Simulation summary

compound & case & functional & remark & result \\
\hline
gaseous AlCl(SMe) & name: chloro(methanethiolato)aluminium & binary-encounter-Bethe (BEB) theory on Hartree-Fock orbitals with an ωB97M-V threshold & not checked against measurements & total electron-impact ionization cross section at 70 eV 12.8 Å²; total electron-impact ionization cross section at 100 eV 12.0 Å²; total electron-impact ionization cross section at 200 eV 9.02 Å²; total electron-impact ionization cross section at 500 eV 5.07 Å²; total electron-impact ionization cross section at 1000 eV 3.01 Å² \\
low-density amorphous InGaZnO4 (5.53 g/cm³) with one O atom replaced by F & O site coordinated by one Ga (1.90 Å), two Zn (2.02, 2.12 Å) and one In (2.11 Å) in the pristine host, Fermi level at CBM, relative to ½F2 and ½O2 & HSE06 (relaxed in HSE06) & a learned potential made the glass; not checked against measurements; one site in one model; the ion has left its site, so it's more like an interstitial near a neutral vacancy; includes a lasting rearrangement of the glass & charged-state formation energy (q = -1) -0.11 eV \\